Calculated properties

1. amorphous oxide with a metal composition of In:Ga:Zn = 10:1:1, O atom (bonded to 3 In; 3.64 Å from the defect) at interstitial H (charge -1; as H on metal; nearest metals Zn at 1.9 Å, Ga at 2.0 Å, In at 2.1 Å, In at 3.1 Å and In at 3.1 Å): LAK on r2SCAN geometries (remark: such values missed their lab check; a learned potential made the glass; usually not the lowest form at this charge) NQCC C_Q for ¹⁷O 3.47 MHz
2. amorphous In-Ga oxide (In:Ga = 1:5), O atom (bonded to 3 Ga; 2.46 Å from the defect) at an O vacancy with two H 3.9 and 4.1 Å away (charge 0; as two H on metals; the missing O was bonded to 3 Ga; the metals nearest to the vacant site are Ga at 2.1 Å, Ga at 2.1 Å, Ga at 2.8 Å, Ga at 2.9 Å and Ga at 2.9 Å): r²SCAN (remark: not checked against measurements; a learned potential made the glass; includes a lasting rearrangement of the glass; with the core hole its sign may differ) initial-state O 1s core-level binding energy shift relative to the O average in the defect-free film 0.17 eV, initial-state contribution to the O 1s binding energy shift, referenced to the same atom with no defect present -0.15 eV
3. gas-phase dissociative ionization e⁻ + BMe2(dmp) → BMe(dmp)⁺ + CH3 + 2 e⁻, dmp: 3-dimethylaminopropyl: B2GP-PLYP-D3(BJ)//ωB97X-D3(BJ) (remark: not checked against measurements) 0 K thermochemical threshold energy 8.00 eV
4. TaN [P-62m], Mg migration by the interstitial mechanism: PBEsol on r2SCAN geometries (remark: not checked against measurements; may not be converged with the cell's size) solution energy at the highest saddle point, relative to bulk Mg 10.32 eV
5. quartz (SiO2) [P3_221, trigonal], C_{Si}–H_{i} complex, net spin 1 μB at charge 0 and 0 μB at charge -1, in a metastable form at charge 0: r²SCAN (remark: one charge is never the lowest (negative U); such barriers missed their lab check, and real ones can be far lower) classical electron-capture energy barrier from the crossing of the configuration-coordinate curves, initial charge 0 0.00 eV, electron capture barrier from Marcus theory (initial charge state 0) 0.02 eV, classical barrier for hole capture at charge state -1 (configuration-coordinate diagram) 1.31 eV, hole capture barrier from Marcus theory (initial charge state -1) 0.16 eV
6. oxidation by aqueous peracetic acid (PAA) of the Si-H bond in silicon modeled as a Si(SiH3)3-H cluster, 3 further explicit waters, etchant at 1 mol/L, one-step oxidation: DLPNO-CCSD(T)/CBS//B3LYP-D4 plus ωB97M-V/SMD solvation (remark: this method missed its lab check; another saddle is lower in this method) effective activation Gibbs energy at 25 °C (maximum rise above the lowest preceding minimum, reactants included) 141.4 kJ mol⁻¹, common logarithm of the transition-state theory (TST) rate per bond per second in 1 molar etchant at 25 °C -12.0
7. H-covered Ge(111) with one adatom bound to each topmost Ge, etch step (*Ge)GeH2(OH) + H2O(g) → *GeH + GeH2(OH)2(g) (H2O breaking the last Ge-Ge back bond), 1.25 nm² cell: r2SCAN+rVV10 (remark: this method missed its lab check on barriers) activation barrier relative to the adsorbed reactants 1.57 eV, E_TS (relative to separated reactants) 1.21 eV, ΔE‡_rev (adsorbed products → TS) 1.11 eV
8. the gas-phase addition Mo((CH3)3CN)2Cl2 + HI → Mo((CH3)3CNH)((CH3)3CN)Cl2I: ωB97X-D3(BJ) hydrogen–iodine distance across the broken bond in the product 3.76 Å, Mayer bond order between the formerly bonded H and I atoms in the product 0.00, length of the newly formed Mo–I bond in the product 2.73 Å, Mayer bond order (MBO) of the newly formed Mo–I bond in the product 1.10, length of the newly formed H–N bond in the product 1.01 Å, Mayer bond order (MBO) of the newly formed H–N bond in the product 0.94
9. SiHCl3* → SiCl3* + H* on NiSi2(111), Si-terminated, 7.8 CO nm⁻² precoverage, 1.15 nm² cell: rev-vdW-DF2 (remark: this method missed its lab check on clean surfaces' barriers; the layer has a lower arrangement that the search missed; counts from the reactant's rearranged layer; the top may be too high, as its layer is in a higher form than the reactant's; the layer is metastable; only an estimate, as no saddle converged; it binds differently on the clean surface) E_TS(covered) − E_TS(clean), both relative to the gas phase 1.19 eV
10. zinc-blende GaAs [F-43m, cubic], C_{As}–V_{As} complex, net spin 0 μB at charge 0 and 1 μB at charge -1, in a metastable form at charge 0: HSE06 (remark: one charge is never the lowest (negative U); such values missed their lab check) energy released on relaxing charge state 0 from the equilibrium geometry of charge state -1 to its own 0.38 eV, HR factor, q = 0, starting at the q = -1 geometry 32, ħω_eff, charge state q = 0, along the 0/-1 configuration coordinate 12 meV, energy released on relaxing charge state -1 from the equilibrium geometry of charge state 0 to its own 0.46 eV, HR factor, q = -1, starting at the q = 0 geometry 36, ħω_eff, charge state q = -1, along the 0/-1 configuration coordinate 12 meV
11. gas-phase reaction SnCl2 + HI → SnClI + HCl: ωB97X-D3(BJ) ΔS_rxn at 298 K and 1 bar 3.9 J/(mol K), reaction zero-point energy change ΔE_ZPE 2.5 kJ mol⁻¹
12. amorphous Ga-Zn oxide (Ga:Zn = 5:1), Ga atom (neighbours O at 1.87, 1.93, 1.98 and 2.10 Å; H at 1.54 Å; nearest metal Ga at 2.89 Å; 1.54 Å from the defect) at an O vacancy holding one H (charge -1; as H on metal; the missing O was bonded to 3 Ga; nearest metals Ga at 1.6 Å, Ga at 1.7 Å, Ga at 2.2 Å, Ga at 3.2 Å and Ga at 3.3 Å): HSE06 on r2SCAN geometries (remark: such values missed their lab check; a learned potential made the glass; metals trap two of the electrons) ⁷¹Ga NMR quadrupolar coupling parameter C_Q -27.0 MHz, η (EFG) 0.29
13. (111) face of silicon whose topmost atoms each carry a single hydrogen atom, F atom (bonded to Ta; F-Ta 1.84 Å) of intact adsorbed TaF5, coverage 0.87 per nm²: r2SCAN ΔSCF on r2SCAN+rVV10 geometries (remark: not checked against measurements) core-level F 1s binding-energy shift relative to F bonded to Ta in gaseous TaF5, a mean over 5 such atoms -1.49 eV, initial-state effect on the fluorine 1s binding-energy shift with respect to F bound to Ta in gas-phase TaF5, an average over 5 such atoms 0.00 eV, final-state relaxation contribution to the F 1s core-level binding-energy shift vs. gaseous TaF5 (F bonded to Ta, mean over 5 such atoms) -1.49 eV
14. C2H6 on a ScSi(010) surface terminated by both Sc and Si atoms (indexed with c < a < b): detailed balance with unit sticking on optB88-vdW//rev-vdW-DF2 (remark: the same calculation in rev-vdW-DF2 missed its lab check on binding energies) log10 of the desorption rate constant in s⁻¹ at 200 °C 10.6, log10 of the desorption rate constant in s⁻¹ at 300 °C 11.2, log10 of the desorption rate constant in s⁻¹ at 400 °C 11.5
15. NH2NH(ads) → NH2N(ads) + H(ads) on the Rh(100) surface: harmonic transition-state theory on r2SCAN+rVV10//rev-vdW-DF2 (remark: the same calculation in rev-vdW-DF2 missed its lab check on barriers) 200 °C forward rate constant, log10(k/s⁻¹) 4.0, 300 °C forward rate constant, log10(k/s⁻¹) 5.8, 400 °C forward rate constant, log10(k/s⁻¹) 7.1, log10 of the reverse rate constant in s⁻¹ at 300 °C, per site at unit coverages 2.4
16. RuOF4* dissociation to RuF4* + O* on Zn/Ru(0001) with 15.7 Zn atoms/nm², 1.02 nm² cell: harmonic transition-state theory on optB88-vdW//rev-vdW-DF2 (remark: the same calculation in rev-vdW-DF2 missed its lab check on clean surfaces' barriers; the barrier may be far too high, as the path may not begin at the reactant's lowest pose; may be too fast, as any rise to the separated fragments isn't counted) log10 of the reactive sticking coefficient at 300 °C 0.0
17. As vacancy with added O near the interface of Al2O3 on GaAs(001) terminated by Ga, 1.7 Å into the GaAs from interface 1, the upper cation-terminated (001) face of GaAs against Al2O3: r²SCAN (remark: one site in one model; the defect moves or rebonds away from this site; not checked against measurements) BE w.r.t. free O atom (positive = bound, E_F at GaAs CB edge) 5.74 eV
18. low-density a-InGaZnO4 model with ρ = 4.75 g·cm⁻³, O atom (neighbours Ga at 1.85 Å (which has 4 O), Ga at 1.88 Å (4 O), In at 2.20 Å (6 O)), defect-free, quenched sample 6, 1 eV broadening, energy scale calibrated to ZnO's measured peak: LAK with a full core hole on r2SCAN geometries (remark: such values missed their lab check; a learned potential made the glass) O K-edge absorption threshold (taken at a cross-section of 0.25 Mb) 532.26 eV, O K-edge absorption centroid position in the 528–548 eV window 538.44 eV, O K-edge XAS peak position (1st of 2 peaks) 535.5 eV, position of the 2nd of 2 oxygen K-edge absorption peaks 539.3 eV
19. clean Ir(111), band of the C-H stretch of CH2 bonded to C and Ir (the lower in wavenumber of 2 such; one mode per cell) at the reacting site after the step ZnEt* → Zn* + Et* (earlier: ZnEt2 dissociates at its bond to Et), 1.0 nm² cell: PBEsol (remark: such values missed their lab check in r2SCAN+rVV10; the product may have lower forms) harmonic normal-mode frequency 2827 cm-1
20. reaction NiCp(NO)* → Ni(cyclo[CCHCHCHCH])(NO)* + H* on Ni-terminated δ-Ni2Si(100) (axes b < a < c) precovered with 7.6 H per nm², 1.05 nm² cell: harmonic transition-state theory on RPBE//rev-vdW-DF2 (remark: the layer rearranges into a higher form than its reference, and a lower one may exist; the barrier may be too high, as the path starts above the reactants' lowest state; may be too fast, as any rise to the separated fragments isn't counted) 200 °C forward rate constant, log10(k/s⁻¹) -1.2, 300 °C forward rate constant, log10(k/s⁻¹) 1.4, 400 °C forward rate constant, log10(k/s⁻¹) 3.3
21. IrSi [Pnma], Al migration by the vacancy mechanism, on Si's site, paired with a vacancy of Si, axes b < a < c: optB86b-vdW on r2SCAN geometries (remark: not checked against measurements; activation energies built on it missed their lab check) migration energy along [010] 1.14 eV, upper limit on the migration energy for diffusion in all three dimensions 1.61 eV, highest saddle-point energy for solute jumps, relative to the most stable solute–vacancy pair 0.71 eV
22. wurtzite GaN, Zn_{Ga}–Zn_{Ga} complex, in its lowest form at each charge: HSE06 (remark: not checked against measurements) hydrostatic strain-induced shift in formation energy for charge state q = 0 at ΔV/V = -1.5% 61 meV, hydrostatic strain-induced shift in formation energy for charge state q = 0 at ΔV/V = +1.5% -64 meV, formation enthalpy change of the defect in charge state 0 with -2% equibiaxial strain in the (001) plane -47 meV, strain-induced shift in formation energy for the lowest-energy defect orientation, uniaxial stress along [100], -1% strain, q = 0 -10 meV, strain-induced shift in formation energy for the lowest-energy defect orientation, uniaxial stress along [100], +1% strain, q = 0 -8 meV
23. PtCl2(CO)2 + Al(C2H5)3 → Pt(C2H5)Cl(CO)2 + Al(C2H5)2Cl (gas-phase ligand exchange): r2SCAN-D4//ωB97X-D3(BJ) (remark: not checked against measurements) H(products) − H(reactants) at 298 K -122.0 kJ mol⁻¹
24. the gas-phase dissociation Hf(NMe2)2(OiPr)⁺ → Hf(NMe2)(OiPr) + NMe2⁺ (rearranged): ωB97M-V//ωB97X-D3(BJ) (remark: not checked against measurements) E_diss at 0 K 4.01 eV